| compound | symmetry | case | functional | remark | result |
|---|---|---|---|---|---|
| Mg2IrInO6 | R3 | Ni substituting for Ir, 1 in 4 | optB88-vdW | not the ground state | net spin magnetisation per cell 7 μB; maximum spin magnetic moment on a single atom 1.185 μB |
| Ga6Al2NP7 | Pm | neutral P vacancy (site 5 of 7), 32-atom cell | r2SCAN meta-GGA | doubtful | net spin magnetisation per cell 0.333 μB; maximum spin magnetic moment on a single atom 0.060 μB |
| FeCl4 (iron tetrachloride) | No. 65 | neutral Fe on the Cl site (Fe_{Cl}) (1-fold site), 30-atom supercell | r2SCAN meta-GGA | doubtful: the moment doesn't fit the electron count, so bands are partly filled on this k-mesh | net spin magnetisation per cell 5.667 μB; maximum spin magnetic moment on a single atom 3.859 μB |
| SrVZnF6 | No. 149 | neutral vanadium self-interstitial, 27-atom supercell | DFT (PBEsol) | - | net spin magnetisation per cell 12 μB; maximum spin magnetic moment on a single atom 2.315 μB |
| magnesium aluminate spinel | - | Cu-on-Mg substitution (Cu_{Mg}), 12.5% Cu doping | PBEsol+U | - | net spin magnetisation per cell 0.999 μB; maximum spin magnetic moment on a single atom 0.582 μB |
| ordered Cd0.75Hg0.25S0.5Te0.5 | No. 160 | Bi-on-Te substitution (Bi_{Te}) (next to 1 Cd and 3 Hg), on 1 of 8 sublattice sites | HSE06 hybrid DFT | doubtful | net spin magnetisation per cell 0.000 μB; maximum spin magnetic moment on a single atom 0.000 μB |
| CoNi2Cu2Al5 | No. 99 | In-on-Al substitution (In_{Al}) (next to 6 Al, 4 Co and 4 Cu), on 1 of 20 sublattice sites | DFT (PBEsol) | doubtful | net spin magnetisation per cell 1.74 μB |
| ordered Hf0.8Zr0.2SSe | No. 156 | I-on-S substitution (I_{S}) (site 2 of 5), on 1 of 15 sublattice sites | r²SCAN+D3(BJ) | doubtful: the moment doesn't fit the electron count, so bands are partly filled on this k-mesh | net spin magnetisation per cell 0.564 μB; maximum spin magnetic moment on a single atom 0.071 μB |
| CdGa2SiO6 | No. 164 | neutral Cd on the Ga site (Cd_{Ga}), 40-atom supercell | r2SCAN meta-GGA | doubtful | net spin magnetisation per cell 1 μB |
| LaAgInGa | F-43m | Cd substituting for In, 25% Cd | HSE06 hybrid DFT | doubtful | net spin magnetisation per cell 1 μB |
| CsNiBr3 (cesium nickel bromide) | No. 194 | neutral H in an interstitial position (H_{i}), 30-atom supercell | r2SCAN meta-GGA | - | net spin magnetisation per cell 11 μB; maximum spin magnetic moment on a single atom 1.552 μB |
| MgCd3Te4 | Pmm2 | Ga substituting for Cd (site 1 of 2), 1 in 12 | HSE06 hybrid DFT | doubtful | net spin magnetisation per cell 1 μB |
| CaTiF6 (calcium hexafluorotitanate) | No. 12 | Lu-on-Ca substitution (Lu_{Ca}), on 1 of 4 sublattice sites | r2SCAN meta-GGA | - | net spin magnetisation per cell 1 μB; maximum spin magnetic moment on a single atom 0.326 μB |
| Ba2ZnS3 | No. 62 | neutral Ba vacancy (V_{Ba}) (10-fold site), 48-atom supercell | r²SCAN+rVV10 | doubtful: the moment doesn't fit the electron count, so bands are partly filled on this k-mesh | net spin magnetisation per cell 1.809 μB; maximum spin magnetic moment on a single atom 0.142 μB |
| NaAgV2O4F4 | No. 13 | neutral Ag vacancy (Vac_{Ag}), 48-atom supercell | DFT-LDA | doubtful | net spin magnetisation per cell 0.111 μB; maximum spin magnetic moment on a single atom 0.078 μB |
| Al2SiO5 | No. 58 | Cd-on-Al substitution (Cd_{Al}) (5-fold site), on 1 of 8 sublattice sites | mBEEF | - | net spin magnetisation per cell 0.999 μB; maximum spin magnetic moment on a single atom 0.211 μB |
| brownmillerite Sr2In2O5 | - | K-on-Sr substitution (K_{Sr}), 12.5% K doping | r2SCAN meta-GGA | doubtful: the moment doesn't fit the electron count, so bands are partly filled on this k-mesh | net spin magnetisation per cell 0.667 μB; maximum spin magnetic moment on a single atom 0.108 μB |
| Ca2Nb2O7 (calcium pyroniobate) | No. 227 | Ba-on-Nb substitution (Ba_{Nb}), on 1 of 8 sublattice sites | DFT-LDA | - | net spin magnetisation per cell 3 μB; maximum spin magnetic moment on a single atom 0.423 μB |
| Mg2CuAs2O8 | No. 2 | neutral He in an interstitial position (He_{i}), 26-atom supercell | r²SCAN+rVV10 | - | net spin magnetisation per cell 2 μB; maximum spin magnetic moment on a single atom 0.702 μB |
| ordered Hf0.5Zr0.5S0.5Se1.5 | No. 156 | neutral S vacancy (V_{S}) (next to 3 Zr), 48-atom supercell | r²SCAN+D3(BJ) | doubtful: the moment doesn't fit the electron count, so bands are partly filled on this k-mesh | net spin magnetisation per cell 1.125 μB; maximum spin magnetic moment on a single atom 0.126 μB |
| ilmenite-type magnesium metasilicate | - | Re-on-Si substitution (Re_{Si}), on 1 of 8 sublattice sites | r2SCAN meta-GGA | - | net spin magnetisation per cell 3 μB |
| Cu2NiSiO5 | No. 12 | neutral Ni on the Cu site (Ni_{Cu}) (4-fold site), 36-atom supercell | r2SCAN meta-GGA | - | net spin magnetisation per cell 15 μB; maximum spin magnetic moment on a single atom 1.699 μB |
| ordered W0.5Mo0.5S1.5Se0.5 | No. 2 | Sb-on-Mo substitution (Sb_{Mo}), on 1 of 4 sublattice sites | DFT-LDA | doubtful | net spin magnetisation per cell 0.000 μB; maximum spin magnetic moment on a single atom 0.000 μB |
| HfSiO4 (hafnium silicate) | No. 141 | Rh-on-Hf substitution (Rh_{Hf}), on 1 of 8 sublattice sites | r²SCAN+D3(BJ) | - | net spin magnetisation per cell 1 μB; maximum spin magnetic moment on a single atom 0.552 μB |
| CsCdN3O6 | R3 | neutral N interstitial, 33-atom cell | optB86b-vdW | - | net spin magnetisation per cell 1 μB; maximum spin magnetic moment on a single atom 0.224 μB |
| ordered InP0.5As0.25Sb0.25 | No. 115 | Ge-on-Sb substitution (Ge_{Sb}), on 1 of 4 sublattice sites | DFT (PBEsol) | doubtful | net spin magnetisation per cell 0.259 μB; maximum spin magnetic moment on a single atom 0.065 μB |
| cubic perovskite barium stannate | - | Y-on-Sn substitution (Y_{Sn}), on 1 of 8 sublattice sites | rev-vdW-DF2 | doubtful | net spin magnetisation per cell 0.008 μB; maximum spin magnetic moment on a single atom 0.000 μB |
| GaAl3PAs3 | P3m1 | neutral As vacancy (next to 3 Al and 1 Ga), 32-atom cell | r2SCAN meta-GGA | doubtful | net spin magnetisation per cell 0.912 μB |
| chalcopyrite silver aluminum telluride | - | Cr-on-Al substitution (Cr_{Al}), on 1 of 10 sublattice sites | AM05 | - | net spin magnetisation per cell 3 μB; maximum spin magnetic moment on a single atom 3.626 μB |
| Ge7Si | Pm | neutral Ge vacancy (site 2 of 7), 32-atom cell | DFT-LDA | doubtful | net spin magnetisation per cell 0.486 μB; maximum spin magnetic moment on a single atom 0.195 μB |
| CsO3Cl | R3m | Se substituting for Cl, 1 in 7 | DFT-LDA | - | net spin magnetisation per cell 1 μB; maximum spin magnetic moment on a single atom 0.237 μB |
| FeIn2Se4 (iron indium selenide) | No. 121 | Li-on-Fe substitution (Li_{Fe}), on 1 of 5 sublattice sites | HSE06 hybrid DFT | - | net spin magnetisation per cell 16.42 μB; maximum spin magnetic moment on a single atom 3.622 μB |